| Formula | Symmetry | Functional | Result | lab value |
|---|---|---|---|---|
| xenotime YPO4 | I41/amd | DFT (r2SCAN) | mass density 4.25 g/cm^3; decomposition energy ΔEd (compound minus competing phases) -193 meV per atom; cohesive energy (E_coh) 6.45 eV per atom | density = 4.31 g/cm³ |
| orthorhombic RhNbO4 | Cmmm, no. 65 | DFT (r2SCAN) | mass density 6.45 g/cm^3; decomposition energy ΔEd (compound minus competing phases) 39 meV per atom; cohesive energy (E_coh) 5.90 eV per atom | - |
| BaB2O4 | P212121 | DFT (r2SCAN) | mass density 4.12 g/cm^3; decomposition energy ΔEd (compound minus competing phases) 40 meV per atom; cohesive energy (E_coh) 6.54 eV per atom | BaB2O4 (β, R3c): density = 3.849 g/cm³ |
| elpasolite K2NaTiF6 | - | DFT (r2SCAN) | mass density 3.00 g/cm^3; decomposition energy ΔEd (compound minus competing phases) -41 meV per atom; cohesive energy (E_coh) 4.62 eV per atom | - |
| orthorhombic Cs2Ag2TiTe4 | C222, no. 21 | r2SCAN+rVV10 | mass density 5.46 g/cm^3; decomposition energy ΔEd (compound minus competing phases) -51 meV per atom; cohesive energy (E_coh) 3.40 eV per atom | - |
| hexagonal Zr2PtAs2 | P6_3/mmc, no. 194 | DFT (r2SCAN) | mass density 9.13 g/cm^3; decomposition energy ΔEd (compound minus competing phases) 125 meV per atom; cohesive energy (E_coh) 5.66 eV per atom; DOS at the Fermi level 0.17 per eV per atom | - |
| tetragonal NbVO4 | I-4, no. 82 | r2SCAN+rVV10 | mass density 5.24 g/cm^3; decomposition energy ΔEd (compound minus competing phases) 11 meV per atom; cohesive energy (E_coh) 6.70 eV per atom | - |
| Rb2NaBiF6 | Fm-3m | r2SCAN+rVV10 | mass density 4.84 g/cm^3; decomposition energy ΔEd (compound minus competing phases) 21 meV per atom; cohesive energy (E_coh) 3.94 eV per atom | - |
| tetragonal Li2SnSiS4 | I-42m, no. 121 | DFT (r2SCAN) | mass density 3.01 g/cm^3; decomposition energy ΔEd (compound minus competing phases) 31 meV per atom; cohesive energy (E_coh) 3.86 eV per atom | - |
| rhombohedral FrYS2 | R-3m, no. 166 | r2SCAN+rVV10 | mass density 5.31 g/cm^3 | - |
| orthorhombic Ba5Ga4Se10 | Fmm2, no. 42 | r2SCAN+rVV10 | mass density 5.42 g/cm^3; decomposition energy ΔEd (compound minus competing phases) 2 meV per atom; cohesive energy (E_coh) 4.28 eV per atom | - |
| chalcopyrite CdSiSb2 | - | r2SCAN+rVV10 | mass density 5.33 g/cm^3; decomposition energy ΔEd (compound minus competing phases) 79 meV per atom; cohesive energy (E_coh) 2.90 eV per atom | - |
| monoclinic CuCoF6 | C2/m, no. 12 | r2SCAN+U | mass density 4.05 g/cm^3; decomposition energy ΔEd (compound minus competing phases) 13 meV per atom | - |
| U3ScSb5 | P63/mcm | r2SCAN+rVV10 | mass density 9.73 g/cm^3; decomposition energy ΔEd (compound minus competing phases) -33 meV per atom; cohesive energy (E_coh) 4.79 eV per atom; DOS at the Fermi level 0.59 per eV per atom | - |
| tetragonal KBe4As3 | P4/mmm, no. 123 | r2SCAN+rVV10 | mass density 3.63 g/cm^3; decomposition energy ΔEd (compound minus competing phases) -38 meV per atom; cohesive energy (E_coh) 3.57 eV per atom | - |
| monoclinic NaCrF4 | P2_1/c, no. 14 | r2SCAN+U | mass density 3.37 g/cm^3; decomposition energy ΔEd (compound minus competing phases) -8 meV per atom | - |
| orthorhombic LaY2C4S | Immm, no. 71 | DFT (r2SCAN) | mass density 4.88 g/cm^3; decomposition energy ΔEd (compound minus competing phases) 13 meV per atom; cohesive energy (E_coh) 6.60 eV per atom; DOS at the Fermi level 0.34 per eV per atom | - |
| Rb2MnV2O7 | C2/m | r2SCAN+U | mass density 3.68 g/cm^3; decomposition energy ΔEd (compound minus competing phases) 19 meV per atom | - |
| triclinic P2NH3I4 | P1, no. 1 | r2SCAN+D4 | mass density 3.56 g/cm^3; decomposition energy ΔEd (compound minus competing phases) 127 meV per atom | - |
| tetragonal Mn2AsTe | I4/mmm, no. 139 | r2SCAN+rVV10 | mass density 5.02 g/cm^3; decomposition energy ΔEd (compound minus competing phases) 106 meV per atom; cohesive energy (E_coh) 3.53 eV per atom | - |
| tetragonal Cu7PbSn | P4/nmm, no. 129 | DFT-PBE | mass density 8.81 g/cm^3; decomposition energy ΔEd (compound minus competing phases) 35 meV per atom; cohesive energy (E_coh) 3.39 eV per atom; DOS at the Fermi level 0.34 per eV per atom | - |
| hexagonal Sc2OS | P6_3/mmc, no. 194 | DFT-PBE | mass density 4.00 g/cm^3; cohesive energy (E_coh) 5.93 eV per atom; DOS at the Fermi level 0.15 per eV per atom | - |
| rhombohedral Ti2Co3Si | R-3m, no. 166 | DFT (r2SCAN) | mass density 6.89 g/cm^3; decomposition energy ΔEd (compound minus competing phases) 108 meV per atom; cohesive energy (E_coh) 5.19 eV per atom; DOS at the Fermi level 0.70 per eV per atom | - |
| tetragonal BaAg2Ge2 | I4/mmm, no. 139 | r2SCAN+rVV10 | mass density 7.33 g/cm^3; decomposition energy ΔEd (compound minus competing phases) 13 meV per atom; cohesive energy (E_coh) 3.71 eV per atom; DOS at the Fermi level 0.34 per eV per atom | - |